According to PET-OMAD-S (machine-learned potential), Sc2TiNbGe2 in No. 115 has an average volume per atom of 18 A^3/atom.
According to GGA-PBEsol, the point defect Rh_Zn in InGaZnO4 (indium gallium zinc oxide) in No. 160 (1-in-7 replacement) (remark: doubtful: the moment doesn't fit the electron count, so bands are partly filled on this k-mesh) has a total spin moment per cell of 1.406 Bohr magnetons and a maximum local spin moment of 0.893 Bohr magnetons.
According to LMBJ, Ga3Al3P4Sb2 in No. 8 has a computed largest gap near EF of 1.402 eV and a computed energy separation between the highest filled and lowest empty states of 1.402 eV.
At the GGA-PBEsol level, La2FeGe4 in Amm2 (remark: without LO-TO splitting) shows an ω_max(Γ) of 312 cm-1.
At the GGA-PBEsol level, SrCuPtGe2 in No. 119 shows a density of states N(E) averaged over approximately EF ± 0.2 eV of 0.485 states/eV per atom.
According to HSE, HfTi2C in Cmmm (remark: doubtful: it includes the strain energy of another functional's geometry) has a ΔEf of -0.5 eV/atom.
According to HSE12s+SOC, a (100)-oriented surface of Ag2GeTe3 in No. 44 (8.9 Å thick layer) (remark: doubtful: this k-mesh is coarse for a metal) has an EA of 4.4 eV.
At the GGA-PBEsol level, the point defect V_O[0] in Ba3SnO in No. 74 (30-atom host supercell) (remark: doubtful: the moment doesn't fit the electron count, so bands are partly filled on this k-mesh) shows a total spin moment per cell of 1.191 Bohr magnetons and a maximum local spin moment of 0.031 Bohr magnetons.
According to r²SCAN, the point defect V_Zr[0] (11-fold site) in Zr6PdTe2 in No. 157 (27-atom host supercell) has an average outward movement of the atoms coordinating the defect site of -0.042 Å and a max. displacement of host atoms of 0.085 Å.
At the BLYP level, Ca2AgAu3Ge2S8 in No. 3 shows a hole eff. mass (directional harmonic avg.) of 0.567 m0.
At the HSE level, the point defect Au_Rh (next to 2 Cu, 6 Mg and 6 Rh) in Mg5Rh6Cu in No. 12 (1-in-12 replacement) (remark: doubtful: it includes the strain energy of another functional's geometry) shows a ΔE_sub of -0.6 eV.
At the MACE-MPA-0 (machine-learned potential) level, the point defect V_La[0] in La2Cr2CSi2 in No. 139 (35-atom cell, μi = μi(pure element)) shows an energy of formation of 2.8 eV.